Simulation summary

With ωB97M-V//ωB97X-D3(BJ), we obtain for the gas-phase dissociation GeH3(vinyl)⁺ → GeH3⁺ + C2H3 (remark: not checked against measurements) a ΔE_diss(0 K) of 1.97 eV. With ωB97X-D3(BJ), we obtain for gaseous YCl (name: yttrium monochloride) a distance between Y and Cl of 2.383 Å. With r2SCAN, we obtain for an O atom (bonded to 2 Ga and 1 Zn; 3.15 Å from the defect) at an O vacancy holding one H (charge +1; as H on metal; the missing O was bonded to 1 In, 1 Ga and 1 Zn; nearest metals Zn at 1.8 Å, In at 2.2 Å, Ga at 2.7 Å, Zn at 3.3 Å and Zn at 3.7 Å) in amorphous InGaZnO_x (In/Ga/Zn molar ratio 1/3/2) (remark: such values missed their lab check; a learned potential made the glass) a C_Q(¹⁷O) of 5.55 MHz and an EFG asymmetry parameter η of 0.53. With PBEsol ΔSCF on r2SCAN+rVV10 geometries, we obtain for a C atom (in C12H33HfN4; bonded to 2 H, N and C; C-N 1.48 Å, C-C 1.51 Å) of reacted Hf(NEtMe)4 (turned into C12H33HfN4 (with H from the slab, on O)) on SiO₂(0001) (α-quartz, 9.7 geminal silanols/nm²) (coverage = 0.70/nm2) (remark: its lab check passed, but had no case like this; other products may be lower) a C 1s BE (vs. E_vac of the adsorbate-free surface, one-point calibration to experiment) of 291.50 eV. Calculations on the gas-phase reaction WOCl4 → WOCl3 + Cl with a collision-limit estimate on r2SCAN-D4//PBE0-D3(BJ) (remark: not checked against measurements) yield a log10 of the upper limit to the high-pressure-limit rate constant (s⁻¹) at 200 °C of -15.6, a log10 of the upper limit to the high-pressure-limit rate constant (s⁻¹) at 300 °C of -9.7 and a log10 of the upper limit to the high-pressure-limit rate constant (s⁻¹) at 400 °C of -5.7. With harmonic transition-state theory on rev-vdW-DF2, we obtain for the reaction AlCl3I* → AlCl3* + I* on Al/Sc-terminated Al3Sc(111) (remark: this method missed its lab check on barriers) a decadic logarithm of the forward rate coefficient in s⁻¹ at 200 °C of 10.5, a decadic logarithm of the forward rate coefficient in s⁻¹ at 300 °C of 10.8, a decadic logarithm of the forward rate coefficient in s⁻¹ at 400 °C of 11.0 and a log10 kb (s⁻¹ per site, unit coverages) at 300 °C of 4.5. With LAK on r2SCAN geometries, we obtain for an O atom (bonded to 2 In and 2 Ga; 3.84 Å from the defect) at an O vacancy holding one H (charge -1; as H on metal; the missing O was bonded to 1 In and 2 Ga; nearest metals Ga at 1.8 Å, Ga at 1.8 Å, In at 2.1 Å, Ga at 3.6 Å and Ga at 3.6 Å) in amorphous InGaZnO_x (In/Ga/Zn molar ratio 2/3/1) (remark: such values missed their lab check; a learned potential made the glass; it may ionize in a larger cell; metals trap two of the electrons, and in HSE06 such forms are almost never as stable as charge +1) a C_Q(¹⁷O) of -2.09 MHz. With r2SCAN+rVV10//rev-vdW-DF2, we obtain for the reaction Al(iPr-amd)I2* → Al(iPr-amd)I* + I* on Al/Co-terminated CoAl(110) (iPr-amd: N,N'-diisopropylacetamidinate) (remark: the same calculation in rev-vdW-DF2 missed its lab check; an adsorbate has partly split; the program warned about an electronic state; the slab's lower magnetic state isn't used) an ETS − EIS, with the adsorbed reactant as initial state of 0.29 eV. Calculations on fcc Rh(100) with an ordered adlayer of one H atom per primitive surface cell (primitive surface cell) with LAK + Boltzmann transport (remark: the same calculation in r2SCAN missed its lab check; the layer's order was imposed; the layer has no moiré or disorder to scatter from) yield a degree of diffuse electron scattering, 1 - p (0 when purely specular) of 0.353 and a surface-scattering contribution to the resistivity–thickness product per surface, thick-film limit of 2.33 μΩ cm nm. With HSE06-D3(BJ)//r2SCAN+rVV10, we obtain for the reaction O-H* + MoO2Cl2 → O-MoO2Cl* + HCl at a full inhibitor layer of iodoethane (bound by EtI + H* → C2H5* + HI; 4.5 per nm²) on a-Al₂O₃ with a surface OH coverage of 7.2 per nm² (slab cell with a surface area of 1.11 nm²) (remark: not checked against measurements; one patch of a glass that a learned potential made; the slab has a lower form) a ΔE_rxn (separated reactants → adsorbed products) of -0.54 eV. With r2SCAN, we obtain for wurtzite AlN with Yb on 8.33% of the cation sites (stress-free, one quasi-random Al44Yb4N48 cell) (remark: the same calculation in r2SCAN+rVV10 missed its lab check) a thickness coupling coefficient kt² of 8.7 %. With r2SCAN+rVV10, we obtain for one CO2 molecule in a-SiO₂ (1 OH per 6 Si, Si₃₆O₇₅H₆ supercell) (energetically preferred site in one glass model, centered 2.85 Å from the nearest atom of the unperturbed network, closest approach O–H at 1.96 Å, guest at rest) (remark: the glass is a bond-switching model) a sum of the net Bader charges of the molecule's atoms of -0.01 e, a maximum intramolecular bond length d_max of 1.169 Å, a maximum atomic displacement of the glass of 0.80 Å and a glass strain energy of 0.06 eV. Calculations on the reaction Cl* + H* → HCl(g) (recombinative desorption) at the two atoms of one dimer (Si-Cl and Ge-H) on otherwise Cl-covered Si(001)-2×1 (2.36 nm² cell) with RPBE//r2SCAN+rVV10 (remark: not checked against measurements) yield a net reaction energy to the desorbed, separated products of 1.89 eV, an energy of reaction to the adsorbed products (desorption not included) of 1.74 eV and an E_des (product) of 0.15 eV. Calculations on an isolated neutral Y–Cd atom pair (lowest-energy state found, with respect to the isolated atoms) with scalar-relativistic ωB97M-V (remark: not checked against measurements) yield a pair potential V(r) at r = 0.3 Å of 11038.0 eV, a pair potential V(r) at r = 0.35 Å of 7563.8 eV, a pair potential V(r) at r = 0.4 Å of 5285.2 eV, a pair potential V(r) at r = 0.45 Å of 3732.2 eV, a pair potential V(r) at r = 0.5 Å of 2723.0 eV and a pair potential V(r) at r = 0.6 Å of 1563.0 eV. With PBEsol, we obtain for AlN with 25% cation-site Sc doping in the layered-hexagonal (h-BN-type) phase, layers held planar (lattice-matched in plane to wurtzite (0001), biaxially strained by -2%, one SQS supercell (Al₃₆Sc₁₂N₄₈)) (remark: not checked against measurements) a lattice parameter a of 3.162 Å and a lattice parameter c of 4.544 Å. Calculations on gaseous AuCl(NH3) (name: amminechlorogold) with ωB97M-V//ωB97X-D3(BJ) yield a positive-ion energy change on relaxing from the neutral's geometry of -0.02 eV and an anion total energy change from the neutral's equilibrium geometry to its own (a weakly bound complex of fragments) of -0.04 eV. With r2SCAN+rVV10, we obtain for the reaction RuCpEt(CO)2 → Ru(C5H5)Et(CO)* + CO* (RuCpEt(CO)2 = dicarbonyl(cyclopentadienyl)(ethyl)ruthenium) at a full inhibitor layer of acetylacetone (enol) (bound by Hacac → C5H7O2* + ½ H2; 2.5 per nm²) on Ru(0001) (clean surface) (slab cell with a surface area of 1.57 nm²) (remark: not checked against measurements; the inhibitors move aside, over an unknown barrier) a ΔE_rxn (separated reactants → adsorbed products) of 0.07 eV. With r2SCAN on r2SCAN+rVV10 geometries, we obtain for a C atom (in C8H13Pt; bonded to H, 2 C and Pt, and to Mo of the surface) of the adsorbed product of the step Pt(MeCp)Me3 → Pt(MeCp)Me2* + Me* on bare Mo(110) slab (coverage = 0.89/nm2) (remark: the product may have lower forms) a Bader atomic charge q(C) in the electronic ground state of -0.28 e, a q_Bader(C) with the core hole (hole charge included) of -1.04 e and an adsorbate's uptake of Bader electrons in response to core ionisation (overstates the charge transfer) of 0.85. With PBEsol, we obtain for the point defect Nb(Al) in CsCl-type RuAl (remark: not checked against measurements) an elastic dipole P, with Pij = P δij (positive for expansion of the host) of 6.6 eV. With RPBE ΔSCF on r2SCAN+rVV10 geometries, we obtain for a Cl atom (bonded to Si of the surface; one of 2 alike) of reacted SOCl2 (split into OS (on Ni and Si) and 2 × Cl (on Si)) on pristine (010) facet of Pnma NiSi (smallest lattice constant b) (coverage = 0.89/nm2) (remark: its lab check passed, but had no case like this; the thin slab distorts; the surface is metastable, as it has a lower form; other products may be lower) a Cl 2p3/2 binding energy (referenced to the Fermi level, calibrated to one measured line) of 198.44 eV. With HSE06//r2SCAN+rVV10, we obtain for the reaction Br(g) → Br(surface) on Si(100)-p(2×2) + 3.4 Br/nm², adsorbed on the bare buckled-dimer surface (A = 1.18 nm² per surface cell) (remark: r2SCAN+rVV10 missed its lab check on metals) a cumulative average reaction energy up to this coverage, starting from zero of -3.43 eV. With r2SCAN on r2SCAN+rVV10 geometries, we obtain for a Cl atom (bonded to H, and to Ir of the surface; donating an H bond to O) of intact adsorbed HCl on O-covered Ir(111) (0.25 ML, fcc sites, 2×2) (coverage = 0.98/nm2) (remark: at best metastable, as a reacted form is lower) a Bader atomic charge q(Cl) in the electronic ground state of -0.28 e, a q_Bader(Cl) with the core hole (hole charge included) of 0.12 e and an adsorbate's uptake of Bader electrons in response to core ionisation (overstates the charge transfer) of 0.43. Calculations on CuNbTe₂ [P2₁/m, no. 11] (at the r2SCAN equilibrium geometry, lattice constants ordered b < a < c) with r2SCAN + Boltzmann transport with a constant relaxation time (remark: this method missed its lab check on Hall coefficients for a constant mean free path; so anisotropic that a polycrystal's value can lie far from the mean) yield a direction-averaged ordinary low-field Hall coefficient RH at 295 K (negative for electrons) of 2.90 ×10⁻¹⁰ m³/C. With LAK on r2SCAN geometries, we obtain for an O atom (bonded to 3 In; to 3 In and 1 Zn without the defect; 4.00 Å from the defect) at interstitial H (charge +1; as a hydroxyl; nearest metals Ga at 2.4 Å, In at 2.6 Å, In at 2.9 Å, In at 3.1 Å and In at 3.3 Å) in amorphous InGaZnO_x (In/Ga/Zn molar ratio 10/1/1) (remark: such values missed their lab check; a learned potential made the glass; includes a lasting rearrangement of the glass) a C_Q(¹⁷O) of 3.01 MHz.